a-InGaZnO4, O atom (bonded to 3 In and 1 Zn; 3.28 Å from the defect) at an O vacancy holding two H (charge +2; as one H on metal and a hydroxyl; the missing O was bonded to 1 Ga and 3 Zn; nearest metals Zn at 1.8 Å, Zn at 1.9 Å, Zn at 2.7 Å, Ga at 3.1 Å and In at 3.4 Å) by LAK on r²SCAN geometries (remark: such values missed their lab check; a learned potential made the glass) -> quadrupole coupling C_Q of ¹⁷O -3.20 MHz